Re (P6_3/mmc, hexagonal), suspended 1.05 nm diameter [10-10]-oriented nanowire, 28 atoms per repeat, 300 K, current along the wire by PBEsol on rescaled r2SCAN geometries (remark: not checked against measurements; functionals differ widely on its moments) => ballistic-limit conductance (chemical potential shift Δμ = -0.2 eV) 5.23 G₀, ballistic-limit conductance (chemical potential shift Δμ = -0.1 eV) 5.89 G₀, ballistic-limit conductance (chemical potential shift Δμ = +0.1 eV) 8.21 G₀, ballistic-limit conductance (chemical potential shift Δμ = +0.2 eV) 6.09 G₀
intermetallic RuAl (Pm-3m, cubic), suspended 0.44 nm diameter [111]-oriented nanowire, 6 atoms per repeat, as Al3Ru3, 300 K, current along the wire by RPBE on rescaled r2SCAN geometries (remark: not checked against measurements) => ballistic-limit conductance (chemical potential shift Δμ = -0.2 eV) 3.29 G₀, ballistic-limit conductance (chemical potential shift Δμ = +0.1 eV) 1.82 G₀
intermetallic Mo3Al (Pm-3n, cubic), suspended 0.81 nm diameter [110]-oriented nanowire, 24 atoms per repeat, as Al6Mo18, 300 K, current along the wire by r2SCAN meta-GGA (remark: not checked against measurements; magnetic here, unlike the bulk, perhaps spuriously; functionals differ widely on its moments; its moments gain little, and may vanish with more k-points; very sensitive to the Fermi level) => ballistic conductance 1.34 G₀, ballistic conductance normalised to cross-sectional area 0.200 ×10¹⁵ S/m², ballistic conductance per unit area relative to bulk 0.403, σ/σ_bulk in the constant relaxation time approximation with τ = τ_bulk 0.0982, relative contribution of the majority spin channel to the total ballistic conductance 42 %
TiSi (titanium silicide) (Pnma, orthorhombic), suspended 0.48 nm diameter [001]-oriented nanowire, 6 atoms per repeat, as Ti3Si3, 300 K, current along the wire by PBEsol on rescaled r2SCAN geometries (remark: not checked against measurements; partly reconstructed from the ideal cut; functionals differ widely on its moments; gapped, so only thermal carriers conduct and the value is very unsure) => ballistic conductance 1.38 G₀, ballistic conductance normalised to cross-sectional area 0.611 ×10¹⁵ S/m², ballistic conductance per unit area relative to bulk 2.49, σ/σ_bulk in the constant relaxation time approximation with τ = τ_bulk 1.73
ZrSi2 (zirconium silicide) (Cmcm, orthorhombic), suspended 0.93 nm diameter [100]-oriented nanowire, 15 atoms per repeat, as Zr5Si10, 300 K, current along the wire by PBEsol on rescaled r2SCAN geometries (remark: not checked against measurements; partly reconstructed from the ideal cut; its moments gain little, and may vanish with more k-points) => ballistic conductance 2.46 G₀, ballistic conductance normalised to cross-sectional area 0.284 ×10¹⁵ S/m², ballistic conductance per unit area relative to bulk 0.836, σ/σ_bulk in the constant relaxation time approximation with τ = τ_bulk 0.438, relative contribution of the majority spin channel to the total ballistic conductance 59 %
intermetallic ScAl (Pm-3m, cubic), suspended 0.76 nm diameter [100]-oriented nanowire, 8 atoms per repeat, as Al4Sc4, 300 K, current along the wire by r2SCAN meta-GGA (remark: not checked against measurements; magnetic here, unlike the bulk, perhaps spuriously; a lower magnetic state may have been missed) => ballistic-limit conductance (chemical potential shift Δμ = -0.2 eV) 2.70 G₀, ballistic-limit conductance (chemical potential shift Δμ = -0.1 eV) 1.27 G₀, ballistic-limit conductance (chemical potential shift Δμ = +0.1 eV) 3.08 G₀, ballistic-limit conductance (chemical potential shift Δμ = +0.2 eV) 3.20 G₀
intermetallic Cu2Al3 (P-3m1, trigonal), suspended 0.62 nm diameter [10-10]-oriented nanowire, 15 atoms per repeat, as Al9Cu6, 300 K, current along the wire by PBEsol on rescaled r2SCAN geometries (remark: not checked against measurements; run without spin, though it may be magnetic) => ballistic-limit conductance (chemical potential shift Δμ = -0.2 eV) 2.85 G₀, ballistic-limit conductance (chemical potential shift Δμ = -0.1 eV) 2.92 G₀, ballistic-limit conductance (chemical potential shift Δμ = +0.1 eV) 2.23 G₀, ballistic-limit conductance (chemical potential shift Δμ = +0.2 eV) 1.92 G₀
TaAs (tantalum arsenide) (I4_1md, tetragonal), suspended 1.62 nm diameter [110]-oriented nanowire, 58 atoms per repeat, as Ta29As29, 300 K, current along the wire by PBEsol on rescaled r2SCAN geometries (remark: not checked against measurements; partly reconstructed from the ideal cut; a lower structure may have been missed) => ballistic-limit conductance (chemical potential shift Δμ = -0.2 eV) 4.59 G₀, ballistic-limit conductance (chemical potential shift Δμ = -0.1 eV) 4.07 G₀, ballistic-limit conductance (chemical potential shift Δμ = +0.1 eV) 3.58 G₀, ballistic-limit conductance (chemical potential shift Δμ = +0.2 eV) 3.79 G₀
Ni (Fm-3m, cubic), suspended 1 nm diameter [100]-oriented nanowire, 26 atoms per repeat, 300 K, current along the wire by DFT (PBEsol) (remark: not checked against measurements; a lower magnetic state may have been missed) => ballistic-limit conductance (chemical potential shift Δμ = -0.2 eV) 12.0 G₀, ballistic-limit conductance (chemical potential shift Δμ = -0.1 eV) 11.7 G₀, ballistic-limit conductance (chemical potential shift Δμ = +0.1 eV) 12.0 G₀, ballistic-limit conductance (chemical potential shift Δμ = +0.2 eV) 11.9 G₀
Ti (P63/mmc), free-standing 0.79 nm diameter [0001] nanowire, 13 atoms per repeat, 300 K, current along the wire by PBEsol on rescaled r2SCAN geometries (remark: not checked against measurements; partly reconstructed from the ideal cut; a lower magnetic state may have been missed) => ballistic-limit conductance (chemical potential shift Δμ = -0.2 eV) 4.89 G₀, ballistic-limit conductance (chemical potential shift Δμ = -0.1 eV) 4.13 G₀, ballistic-limit conductance (chemical potential shift Δμ = +0.1 eV) 3.33 G₀, ballistic-limit conductance (chemical potential shift Δμ = +0.2 eV) 3.56 G₀
NbSi2 (niobium silicide) (P6_222, hexagonal), suspended 0.97 nm diameter [10-10]-oriented nanowire, 42 atoms per repeat, as Nb14Si28, 300 K, current along the wire by PBEsol + non-self-consistent spin-orbit coupling on rescaled r2SCAN geometries (remark: not checked against measurements) => ballistic conductance 2.50 G₀, ballistic conductance normalised to cross-sectional area 0.264 ×10¹⁵ S/m², ballistic conductance per unit area relative to bulk 0.756, σ/σ_bulk in the constant relaxation time approximation with τ = τ_bulk 0.554
intermetallic OsAl (Pm-3m, cubic), suspended 0.99 nm diameter [110]-oriented nanowire, 24 atoms per repeat, as Al12Os12, 300 K, current along the wire by RPBE on rescaled r2SCAN geometries (remark: not checked against measurements; partly reconstructed from the ideal cut; very sensitive to the Fermi level) => ballistic conductance 1.72 G₀, ballistic conductance normalised to cross-sectional area 0.171 ×10¹⁵ S/m², ballistic conductance per unit area relative to bulk 0.128, σ/σ_bulk in the constant relaxation time approximation with τ = τ_bulk 0.0330